DFT results

RPBE//rev-vdW-DF2 run on the reaction CoCl2* + Si* → CoCl* + SiCl* on Co/Si-terminated CoSi2(110) (remark: the saddle is only one stage's, and another may be higher; DFT didn't follow the whole path) finished: reaction barrier referenced to the separately adsorbed reactants = 0.44 eV
HSE run on wurtzite GaN [P63mc], S on N's site next to a vacancy of N, charge +1, spin 1/2, about C1 symmetry, nucleus: Ga with 2 N at 1.95 Å, 1 S at 2.34 Å and 1 Ga at 2.62 Å, 3.16 Å from the atom with the most spin (remark: the isotropic part lacks core polarization) finished: isotropic hf interaction constant a of ⁶⁹Ga = 929 MHz, dipolar hyperfine coupling T(⁶⁹Ga) (A∥ = A_iso + 2T) = 40.4 MHz
r²SCAN+rVV10 run on bare Si(111), with adatoms and rest atoms (2×2), C atom (bonded to O and 2 C, and to Si of the surface) of intact adsorbed acetylacetone (enol), coverage = 0.65/nm2 (remark: the real surface's full reconstruction is left out; at best metastable, as a reacted form is lower) finished: r(C-O) = 1.42 Å, d_min(C–C) = 1.50 Å, length of the longest carbon–carbon bond = 1.53 Å, C–Si bond length to the surface = 2.02 Å, height above the topmost non-hydrogen atom of the adsorbate-free surface = 1.0 Å
r²SCAN run on (Be, Hf)-codoped AlN in the rocksalt structure (12.5% and 12.5% of cation sites, respectively), relaxed lattice parameters and positions (zero stress), one Al36Be6Hf6N48 SQS, no configurational averaging (remark: the same calculation in r2SCAN+rVV10 missed its lab check) finished: relative energy with respect to the wurtzite phase = 271.6 meV per formula unit
HISS run on an O vacancy near the interface of SiO2 on the polar faces of GaN, 6.1 Å into the amorphous SiO2 from interface 1, the Ga face, (0001), of GaN against SiO2, total charge 0, reaction: Si-Si + HF → Si-F + H-Si (remark: one path at one site in one model; may include a change elsewhere in the stack; not checked against measurements) finished: ΔE‡ (forward) = 1.16 eV, backward barrier = 4.32 eV, ΔE_rxn = -3.16 eV
LC-ωPBE-D3(BJ)/SMD//B3LYP-D4 run on H3PO4-mediated Si–O bond hydrolysis in SiF3–OSi(OH)F2 (SiO2 cluster model) in water, 3 additional explicit H₂O, etchant at 1 mol L⁻¹, associative reaction path (remark: this method missed its lab check; no saddle was found, so a constrained structure stands in for it) finished: G_rel of the 1st TS (forming Si–O bond, 25 °C, zero at separated reactants) = 17.6 kJ mol⁻¹
HSE run on HfSiO4 [I41/amd, #141], La_Hf–Ti_Hf complex, charge-state-specific ground-state geometry (remark: not checked against measurements) finished: V_rel (q = 0) = 11.6 Å³
RPBE//rev-vdW-DF2 run on the reaction SiCl4* → SiCl3* + Cl* on Si-terminated tetragonal WSi2(112) precovered with 2.4 O per nm², 1.24 nm² cell (remark: the layer has a lower arrangement that the search missed; counts from the reactant's rearranged layer; the top may be too high, as its layer is in a higher form than the reactant's; the clean surface's value is doubtful; it binds differently on the clean surface) finished: coverage-induced shift of the transition-state energy from its clean-surface value, both relative to the gas phase = 0.38 eV
RPBE ΔSCF on r²SCAN+rVV10 geometries run on Ru(0001), with a quarter layer of O in hcp hollows (2×2), surface Ru atom (bonded to H and 9 Ru, and to Si of the adsorbate; 1.2 Å below the adsorbate-free surface's top heavy atom) beside intact adsorbed SiH2, coverage 0.99 per nm² (remark: its lab check passed, but had no case like this; a bond of the surface opens) finished: Ru 3d5/2 binding energy (referenced to the Fermi level, calibrated to one measured line) = 279.75 eV, binding energy offset of the ruthenium 3d5/2 photoemission peak from the substrate's own peak = -0.25 eV
r²SCAN+rVV10 run on (10-10)-oriented β-Si3N4 with 4.5 NH2 and 4.5 NH surface species per nm², band of the scissor of NH2 bonded to Si (6 modes per cell) at the reacting site before the step N-H* + HfCl4 → N-HfCl3* + HCl, cell area 1.3 nm² (remark: not checked against measurements) finished: IR intensity per cell with the field normal to the surface = 130 km/mol
r²SCAN+rVV10 run on single Mo adatom on the Al(111) surface alloy with 25 at.% Ga in the outermost layer (remark: the adatom is metastable, as it's lower once it enters or rearranges the surface; functionals disagree on its spin; the added element's arrangement is assumed) finished: distance to the closest Ga atom at the energetically most favorable site = 2.47 Å, height h at the preferred adsorption site, above the top atom of the clean surface = 1.63 Å, adatom local spin magnetic moment, magnitude, by Hirshfeld analysis at the energetically most favorable site = 2.53 Bohr magnetons
BEEF-vdW on rescaled rev-vdW-DF2 geometries run on H-substituted Cu(110) (one host atom replaced in the top layer), H in a side position in the vacancy, including vacancy formation (remark: the same calculation in rev-vdW-DF2 missed its lab check on pure metals; metastable, as the impurity lies lower away from the site) finished: substitutional formation energy of H on the Cu site relative to ½ H2(g) and bulk Cu = 0.33 eV, segregation energy E_seg with respect to the same type of site at a depth of 3.7 Å (negative if this site is favoured) = -1.08 eV
r²SCAN run on O vacancy near the interface of orthorhombic Hf0.5Zr0.5O2(100) on amorphous SiO2, within non-crystalline SiO2, 5.7 Å from interface no. 1 (remark: one site in one model; includes a wider rearrangement of the stack; the same calculation in HSE06 missed its lab check) finished: (+2/0) charge transition level above the VBM of orthorhombic Hf0.5Zr0.5O2 = 2.46 eV
HSE06 on r²SCAN+rVV10 geometries run on Pca2₁ Hf0.25Zr0.75O2 with 6.25% Ti on the cation sites, no applied stress, one quasirandom Zr23Hf7Ti2O64 supercell, single-domain homogeneous reversal, Pbcm-mediated, O crossing from one side of the cation planes to the other (remark: not checked against measurements) finished: transition-state energy for polarization switching, relative to the initial polar state = 157.8 meV per formula unit
r²SCAN run on a-In–Ga–Zn–O with cation ratio In:Ga:Zn = 2:3:1, O atom (bonded to 1 Ga and 2 Zn; 2.84 Å from the defect) at an O vacancy holding two H (charge 0; as two H on metals; the missing O was bonded to 1 In and 2 Ga; nearest metals In at 1.9 Å, Ga at 2.0 Å, Ga at 2.5 Å, Ga at 3.2 Å and Ga at 3.6 Å) (remark: not checked against measurements; a learned potential made the glass; includes a lasting rearrangement of the glass; with the core hole its sign may differ) finished: O 1s XPS binding energy shift (initial-state approximation) referenced to the mean of all O sites in the defect-free film = -0.69 eV, initial-state oxygen 1s core-electron binding energy minus that of the same atom without the defect = 0.13 eV
DD-RSH-CAM run on ZnSe, Mn_i defect (remark: a lower state may be missing; less sure for a partly filled d or f shell; this method missed its lab check) finished: transition level ε(+/2+) measured from the VBM = 2.85 eV, transition level ε(+/2+) measured down from the CBM = 0.23 eV